DFT (r2SCAN) run on NiPt4 (C2/m) finished: magnetic moment = 0.00 Bohr magnetons per atom
DFT (r2SCAN) run on (1 0 1)-oriented LuCo2P2 surface (I4/mmm) finished: surface energy = 1.81 J m-2
r2SCAN+rVV10 run on (0 1 0)-oriented Cu2Ga4(NH3)2Se7 surface (Imm2) finished: surface energy = 0.19 J m-2
r2SCAN+rVV10 run on Cs7Sc15S18 (R-3) finished: ΔHf = -1.86 eV per atom